Calculated properties

hafnon (hafnium silicate), vanadium incorporated on the Hf sublattice, charge -2, spin 3/2, about C2v symmetry, nucleus: O with 1 Si at 1.60 Å, 1 V at 2.12 Å and 1 Hf at 2.16 Å, 2.12 Å from the atom with the most spin, mean of 2 alike | HSE06 hybrid DFT (remark: the sign means little, as η is near 1) | e²qQ/h for ¹⁷O: -2.62 MHz | η_EFG: 0.95
Ni₂Al₃ (P3̄m1), phosphorus trapped by the nickel vacancy, P coordinated by 8 Al and 3 Ni, vacancy formation energy included, P from PH₃ releasing H₂, removed Ni referenced to elemental Ni | r2SCAN meta-GGA (remark: not checked against measurements) | solution energy E_sol excluding zero-point energy: 2.05 eV | ZPE-corrected solution energy: 1.85 eV
single W atom adsorbed on monolayer 1T-HfSe₂ | DFT (PBEsol) (remark: the same calculation in r2SCAN+rVV10 missed its lab check on barriers) | Ea for hopping along the fast-diffusion direction: 1.053 eV
gallium nitride, F–Ge defect pair (F_{N}–Ge_{Ga}), spin-polarized, total moment 0 μB at charge state +3 and 1 μB at charge state +2 | HISS (remark: one charge is never the lowest (negative U); the pair isn't bound at some charges; from an extrapolated curve; such values missed their lab check) | E_rel (q = +2, from the q = +3 geometry): 2.07 eV
lone Mg adatom at a square-microfaceted A step on Pt(111) | transition-state theory on PBEsol (remark: the same calculation in r2SCAN+rVV10 missed its lab check on barriers) | k_hop,down per path (T = 25 °C): 2.4e+06 s⁻¹ | k_hop,down per path (T = 100 °C): 4.1e+07 s⁻¹ | k_hop,down per path (T = 250 °C): 1e+09 s⁻¹ | k_hop,down per path (T = 400 °C): 6.3e+09 s⁻¹
clean MgO(100), one impact of a neutral 25 eV Ar atom, incident along the normal, aimed at a point 0.1 Å from the highest Mg atom, on a line that passes 0.10 Å from Mg at the top and 0.09 Å from O 2.1 Å below the top, slab at 0 K, at the moment of the greatest force on the projectile | r²SCAN molecular dynamics (remark: one trajectory, not a mean) | force experienced by the projectile: 43.4 eV/Å | projectile distance to the closest magnesium atom: 1.51 Å | projectile depth d below the host's uppermost atom (d < 0 above it): -1.32 Å
gaseous BiOF, name: fluorooxobismuth | binary-encounter-Bethe (BEB) theory on G0W0 levels//ωB97X-D3(BJ) (remark: not checked against measurements) | k_ion (Maxwellian electrons, kBT = 2 eV): 1.6e-16 m³/s | k_ion (Maxwellian electrons, kBT = 3 eV): 1.4e-15 m³/s | k_ion (Maxwellian electrons, kBT = 5 eV): 9.3e-15 m³/s | k_ion (Maxwellian electrons, kBT = 10 eV): 4.8e-14 m³/s
amorphous In-Ga-Zn oxide (In:Ga:Zn = 4:1:1), Ga atom (neighbours O at 1.82, 1.85, 1.88 and 1.90 Å; nearest metal Zn at 2.90 Å; 2.59 Å from the defect) at interstitial H (charge +1; as a hydroxyl; nearest metals Ga at 2.6 Å, In at 2.6 Å, In at 2.8 Å, In at 3.0 Å and In at 3.3 Å) | r²SCAN ΔSCF (remark: not checked against measurements; a learned potential made the glass; the structure isn't a minimum in HSE06; includes a lasting rearrangement of the glass; without the cell's charged background, about 0.2 eV higher per unit of positive charge) | Ga 2p core-level binding energy shift relative to the Ga average in the defect-free film: 0.37 eV
Pt at an Ru site in a-Ru₅₀Zr₅₀, unweighted average over sites | RPBE on r²SCAN geometries (remark: not checked against measurements; a learned potential made the glass) | E_f of the substitutional defect relative to bulk Pt and bulk Ru: -1.31 eV
zinc-doped γ-InSe, R3m, with Zn substituting for 2% of the In atoms (3.4×10²⁰ /cm³), bulk layered crystal, periodic array of neutral dopants, site beside 3 Se and 1 In (in its layer's lower half, along z), at the undoped r2SCAN+rVV10 lattice, site symmetry 3m | r²SCAN on r²SCAN+rVV10 geometries (remark: not checked against measurements; another form is close in energy, and other methods may prefer it) | change in the hole Fermi energy due to spin-orbit coupling (measured down from the valence band edge, rigid-band undoped host, same hole count): 0.012 eV
clean Ir(111), band of the skeletal bend at C bonded to three Ir and O (mixed with the antisymmetric Ir-C stretch of C bonded to three Ir and O; skeletal bend at Ir bonded to C and 9 Ir; one mode per cell) at the reacting site after the step CoCp(CO)2 → Co(C5H5)(CO)* + CO*, 1.0 nm² surface cell | r²SCAN+rVV10 (remark: the product may have lower forms) | share of the assigned vibration in the band: 38 %
[As(C₂O₄)₂(OH)₂]⁻ in aqueous solution, octahedral, singlet, ligand bound by 4 carboxyl O; ligand, in any protonation state: oxalate | B3LYP-D4/C-PCM with 12 explicit outer waters | mean As–O_carboxyl distance: 1.907 Å | average As–O distance to the hydroxo ligands: 1.766 Å | number of H-bonds donated to outer-shell waters: 2 | hydrogen-bond number NHB (donor: outer waters, acceptor: solute): 7
Ti2N (P42/mnm), Ir on Ti's site, rich limits set by the pure elements or spontaneous vacancies, ignoring other compounds | optB86b-vdW on r²SCAN geometries (remark: not checked against measurements) | Ir impurity formation energy in the Ti-rich limit, referenced to bulk Ir: 2.26 eV | Ir impurity formation energy in the N-rich limit, referenced to bulk Ir: 0.08 eV
niobium trialuminide (I4/mmm), W incorporated on the Al sublattice, energetically preferred site among the inequivalent ones | r2SCAN meta-GGA | W Bader charge: -1.47 e | W site moment, m(W): 0.43 Bohr magnetons | relaxation volume ΔV_rel: 2.9 Å^3 | shortest W-Nb interatomic distance: 2.75 Å | shortest W-Al interatomic distance: 2.86 Å
4H-silicon carbide (P6₃mc), Mg–Si defect pair (Mg_{Si}–Si_{C}), 4H polytype, charge -1, spin 1/2, on the quasi-cubic site of C and the quasi-cubic site of Si, about C3v symmetry, nucleus: Mg with 4 C at 2.03 to 2.41 Å and 4 Si at 2.40 to 2.64 Å, part of the defect, 2.4 Å from the atom with the most spin | HSE06 hybrid DFT | e²qQ/h for ²⁵Mg: 20.5 MHz | η_EFG: 0.00 | site spin magnetisation (Voronoi-cell integration): 0.082 electrons | Ns↑ − Ns↓ in the atom's PAW sphere: -0.001 electrons | net p-electron spin within the atom's projector augmented-wave sphere: 0.013 electrons | integrated d spin density inside the atomic PAW sphere: 0.012 electrons
hydroxylated (0001) surface of α-Al₂O₃ at a bridging OH coverage of 15.3 nm⁻², band of the Hf-O stretch of O bonded to two Al and Hf (mixed with the Al-O stretch of O bonded to two Al and Hf; one mode per cell) at the reacting site after the step O-H* + HfI4 → O-HfI3* + HI, 1.4 nm² surface cell | rev-vdW-DF2 (remark: the product may have lower forms) | average length of the bonds undergoing the stretching vibration: 1.963 Å